EV93 predicts that ordered YSc0.5In0.5N2 (Pmmm, no. 47) (using the Y2ScGaN4 cell parameters) has a directionally averaged hole effective mass (harmonic mean) of 0.386 m0.